Calculated properties

| crystal | system | theory | remark | result |
|---|---|---|---|---|
| bare (100) face of TiN | reaction MoCl5 → MoCl4* + Cl* at a full inhibitor layer of 1,2-ethanedithiol (bound by ethanedithiol → C2H5S2* + ½ H2; 3.4 per nm²), surface cell area 1.78 nm² | r2SCAN+rVV10 | other bonds change too; the inhibitors move aside, over an unknown barrier; the reference layer relaxed to a lower form | Bader charge on the reacting Ti atom in the transition state 1.97 e; Bader charge on the reacting Mo atom in the transition state 1.70 e; Bader charge on the reacting Cl atom in the transition state -0.65 e |
| clean (111) surface of copper | tris(dimethylamino)silane adsorbed on a full inhibitor layer of butanethiol (bound by BuSH → C4H9S* + ½ H2; 6.1 per nm²), less one molecule per cell,, surface cell area 1.48 nm² | transition-state theory on optB88-vdW//r2SCAN+rVV10 | not checked against measurements; with estimated vibrations | log10 of the molecular desorption rate constant in s⁻¹ at 150 °C 11.1; log10 of the molecular desorption rate constant in s⁻¹ at 250 °C 12.5 |